Ga3RhSc3 (C2/m, no. 12) by DFT-r2SCAN -> permittivity at 633 nm (ε1) -1.3, permittivity at 633 nm (ε2) 16